First-principles data

Q: What does MACE-MPA-0 (machine-learned potential) give for Li2HgSiS3Te (Cm) (remark: without LO-TO splitting)?
A: The highest phonon wavenumber at q = 0 (without LO–TO splitting) is 478 cm^-1.

Q: What does LDA give for Mg2Hg2STe3 (#160) (remark: doubtful: it includes the strain energy of another functional's geometry)?
A: The E_form is -0.51 eV/atom.

Q: What does PBEsol give for Mg3Nb2O8 (#166)?
A: The average volume per atom is 11.9 Å³ per atom.

Task: estimate the PBEsol+DMFT result for TiTaMo2O6 (#146).
Answer: largest persistent d-electron local moment in the paramagnet 1.387 Bohr magnetons and maximum short-time (τ = 0) d-shell moment 2.047 Bohr magnetons